First-principles data

1. YCuF₆ (R3̄): r2SCAN energy separation to the next valence band of the same spin 0.00 eV
2. Y₂Ni₃Al₅ (Cmc2₁): r2SCAN Y 4d orbital occupancy per atom 2.3, centroid of the occupied Y 4d PDOS (EF = 0) -2.45 eV, Ni 3d orbital occupancy per atom 8.9, centroid of the occupied Ni 3d PDOS (EF = 0) -2.03 eV, Al 3p orbital occupancy per atom 2.2, centroid of the occupied Al 3p PDOS (EF = 0) -3.01 eV
3. Cu2HfTe2Se (C2/m): r2SCAN Cu 3d orbital occupancy per atom 9.8, occupied Cu 3d band centre relative to the VBM -2.85 eV, Hf 5d orbital occupancy per atom 2.9, occupied Hf 5d band centre relative to the VBM -3.30 eV, Te 5s orbital occupancy per atom 1.8, occupied Te 5s band centre relative to the VBM -11.46 eV
4. Bi2Cu2ScO4Te2 (I4/mmm): r2SCAN+rVV10 Bi 6s orbital occupancy per atom 1.7, centroid of the occupied Bi 6s PDOS (EF = 0) -10.05 eV, Bi 6p orbital occupancy per atom 1.5, centroid of the occupied Bi 6p PDOS (EF = 0) -5.17 eV, Cu 3d orbital occupancy per atom 9.8, centroid of the occupied Cu 3d PDOS (EF = 0) -2.99 eV
5. CaNiCN (P4/nmm): r2SCAN magnitude of e²qQ/h at the N site 0.299 MHz, position of the highest-frequency peak in the nitrogen NQR spectrum 0.224 MHz
6. NiIrSn₄ (P4/mmm): r2SCAN dip position in the reflection spectrum 620 nm, minimum reflectance of the dip 52 %
7. SrCoAs2O7 (P21/c): r2SCAN+U average cobalt spin moment with its induced spin polarisation included 3 μ_B
8. LaPdSn3 (Pmn21): r2SCAN nearest-neighbour bond length d(Pd–Sn) 2.62 Å, nearest-neighbour bond length d(La–Sn) 3.22 Å